We ran r2SCAN on HfTiN2 (space group R-3m) and found that its work of adhesion Wad on Ni(111) (r2SCAN) is 2.36 J/m^2, its interfacial energy with Ni(111) (r2SCAN) is 1.32 J/m^2 and its wetting ratio with the nickel (111) surface calculated using the r²SCAN meta-GGA is 0.55.